First-principles data

We ran r2SCAN on VTiCN (R3m) (at 7.5 GPa) and found that its volume is 9.0 Å³/atom.

We ran PBEsol on Ti3Cu4Ge2 (P-62m) and found that its formation energy is -0.41 eV/atom.